First-principles data

r²SCAN predicts that rhombohedral Sr4PtO6 [R-3c, #167] has a mean linear expansion coefficient α at 1000 K of 13.4 ×10⁻⁶ K⁻¹ and a mean linear expansion coefficient α at 1300 K of 13.5 ×10⁻⁶ K⁻¹.